compound  space group  system  functional  remark  result
Hf3Al2  -  (100) film, about 11 Å thick, with Sn for the outermost Al  PBEsol  -  density of states within about 0.2 eV of the Fermi level 0.992 states/eV per atom
Ag3Au3Mg2  Immm  -  r²SCAN-L  doubtful: it includes the strain energy of another functional's geometry  formation energy -0.24 eV/atom